Simulation summary

With HSE06, we obtain for rhombohedral InTeS₂(11-20) (space group R-3m) (t_film = 5.7 Å) a vacuum work function of 4.46 eV.
With r2SCAN, we obtain for tetragonal PtGaSi(101) (space group P4/nmm) (t_film = 10.1 Å) a vacuum work function of 4.86 eV.
With r²SCAN+D3(BJ), we obtain for the (10-10) surface of In2AlN3 (space group P-3m1) (5.4 Å film) a vacuum work function of 5.13 eV.
Calculations on a (001)-cut slab of ScZr₈ (t ≈ 9 Å, outermost Sc atoms replaced with Hf) with rev-vdW-DF2 yield a vacuum work function of 4.14 eV.
With mBEEF, we obtain for a (100)-cut slab of Ta₆Nb (thickness ≈ 10 Å, indexed as {210} in the underlying cubic cell, Hf substituted for the outermost Ta) a vacuum work function of 3.68 eV.
Calculations on the (010) surface of Pd8AuIn2 (space group Immm) (10.6 Å film) with HSE06 yield a vacuum work function of 4.88 eV.
Calculations on tetragonal TiNb₂Ru₃(110) (space group P4/mmm) (t_film = 8.6 Å) with r²SCAN+SOC yield a vacuum work function of 4.44 eV.
Calculations on the (110) surface of MgLa2Y (space group P4mm) (5.2 Å film) with PBEsol yield a vacuum work function of 3.11 eV.
Calculations on a (10-10) film of Hf2Mn3Fe (about 12 Å thick (on the ordered crystal's own axes)) with HSE06 (remark: doubtful) yield a vacuum work function of 3.79 eV.
With HISS, we obtain for a (100)-cut slab of Pd₄Au₄Bi (≈9-Å-thick layer with the outermost Au substituted by Li, indices in the ordered crystal's lattice basis) a vacuum work function of 3.93 eV.
With HSEsol, we obtain for a (101)-cut slab of Sc₃CuAl₂ (thickness ≈ 12 Å, indexed as {310} in the underlying cubic cell, In substituted for the outermost Al) a vacuum work function of 3.63 eV.
With vdW-DF-C09, we obtain for the (11-20) surface of Co3Ni (space group R-3m) (4.9 Å film) a vacuum work function of 4.27 eV.